Computed values

According to DFT (r2SCAN), the (11-1) surface of YBiO4 in P2/c has an ionization energy of 7.08 eV.
At the PBEsol+DMFT at 600 K with a fixed double counting, paramagnetic level, ScNi5P2 in Immm shows a paramagnet's gap by DMFT of 0.0 eV, a mass enhancement by DMFT of 1.34, an electronic heat capacity coefficient γ by DMFT, per formula unit of 20.8 mJ/(mol K²), a largest instantaneous local moment along one axis by DMFT of 1.00 μB and a paramagnet's largest lasting local moment along one axis by DMFT of 0.11 μB.